Computed values

When ZrPtO$_4$ [No. 109] is calculated with PBEsol (remark: without LO-TO splitting), the ω$_{max}$(Γ) is 751 cm⁻¹.